formula  symmetry  theory  remark  magnetization M [μ_B/atom]
KPt2Au3  P6/mmm, hexagonal  r2SCAN  -  0.00
LiCl·6H2O  R-3, rhombohedral  r2SCAN+D3  -  0.00
ordered NaBr0.5Cl1.5  C2/m, monoclinic  r2SCAN  -  0.00
Li2Ni2Tc2O7  C2/m, monoclinic  r2SCAN+U  -  0.00
LiUN2  I41/amd, tetragonal  r2SCAN  -  0.00
CaCoMnO5  P-1, triclinic  PBE+U  -  0.00
ZnMn4S5  I-4  r2SCAN+rVV10  -  0.00
KAlTe2  I4/mcm  PBE  -  0.00
ordered Hf0.5Zr0.5Ir3  P4/mmm, tetragonal  r2SCAN  -  0.00
BaSnS3  Pnma, orthorhombic  HSEsol  -  0.00
NdSbTe  I4/mmm, tetragonal  PBE  4f moments left out  0.00
Bi2O2Se  C2/m, monoclinic  HSE06+D3  -  0.00